Simulation summary

Crystal & Space group & Case & Theory & Near-Fermi-level density of states (DOS, window half-width ≈ 0.4 eV) [states/eV per atom] \\
\hline
TiAl₇ & Fm3̄m, No. 225 & V_Al (q = 0) (next to 12 Al), 32-atom cell & LDA & 0.588 \\
YSc₂AlC & P4/mmm, No. 123 & Alᵢ (q = 0), 30-atom cell & r2SCAN+SOC & 0.342 \\